First-principles data

[PBEsol] CuFe (110) (P4/mmm), 3.5 Å film: ⟨dNN⟩ = 2.390 Å, height difference between the highest and lowest nuclei in the film = 1.711 Å, minimum distance between any two atoms = 2.339 Å
[HSE06] CdMgSSe (Pmm2), point defect Mg_Cd^×, 32-atom cell: theoretical max. energy gap near EF = 2.783 eV, theoretical E_gap (HOMO-LUMO) = 2.783 eV
[rSCAN] ZrSi3O8 (Cmmm) (remark: doubtful: it includes the strain energy of another functional's geometry): formation energy = -3.0 eV atom⁻¹
[PBE] GeSc2Te4 (I-4m2), point defect Ge_Sc^× (site 2 of 2), 35-atom cell, from the pure elements: formation energy = 3.2 eV
[PET-MAD-S 1.6 (machine-learned potential)] NbTaPN (P1): formation energy = -0.8 eV atom⁻¹
[PBE] AlGaNAs (R3m), point defect Vac_Ga^×, 28-atom cell, from the pure elements: formation energy = -0.6 eV
[PBE] HgZnSSe (R3m): cell parameter a = 4.142 Å, lattice parameter c = 20.32 Å
[PBEsol] Co3MnO4 (C2/m), point defect N_O (4-fold site), 1 in 12: DOS within ~0.4 eV of EF = 0.870 states/eV per atom, spin polarization near the Fermi level = -47.67 %, cell spin magnetic moment = 30.84 μB, highest spin moment of any atom = 3.424 μB
[PET-OMAD-S (machine-learned potential)] Pt2HfS5Te (Cm) (remark: doubtful: it includes the strain energy of another functional's geometry): formation energy = -0.7 eV atom⁻¹
[PBEsol] Zn4Se3S (P-43m): total (electronic + ionic) dielectric constant = 10
[MACE-MPA-0 (machine-learned potential)] Ga4Ru3 (P-1), point defect Vac_Ga^× (7-fold site), 35-atom cell, Ga-rich: formation energy = 2.2 eV
[PBEsol] TaWMoP3 (Amm2), (010) surface, 8.1 Å film: theoretical energy band gap = 0.0 eV
[WC] Ta (110) (Im-3m), 18.6 Å film: DOS within ~0.2 eV of EF = 1.299 states/eV per atom
[PBE] w-AlN (10-10), 10.8 Å film: IP = 5.6 eV; vs measured: AlN (P63mc): ionisation energy = 9.5 eV (air-exposed epitaxial film, unchanged after sputter and anneal, synchrotron ARUPS)
[PET-OMat-S (machine-learned potential)] TaSiC2 (R3m): elastic stiffness coefficient c44 = 54.26 GPa, Poisson's ratio νH in the Hill approximation = 0.301, speed of sound (longitudinal, polycrystalline) = 6.312 km s⁻¹, transverse acoustic velocity vT in polycrystalline form = 3.368 km s⁻¹, elastic-constant Debye temperature TD = 483.9 K
[PBE] Sn2Ag3Co3 (Pmm2): formation energy = 0.3 eV atom⁻¹